Calculated properties

r2SCAN+rVV10 gives a surface Hf atom (bonded to 6 O, and to Cl of the adsorbate; 2.0 Å below the adsorbate-free surface's top heavy atom) beside intact adsorbed HfCl4 on (-111)-oriented monoclinic HfO2 with a hydroxylated surface holding 2.3 terminal OH, 2.3 bridged OH and 2.3 H2O per square nanometre (surface concentration Γ = 0.76 nm⁻²) (remark: a bond of the surface opens) a length of the shortest hafnium–oxygen bond of 1.99 Å, a Hf-O bond length (max) of 2.46 Å and a r(Hf_surf–Cl_ads) of 2.69 Å.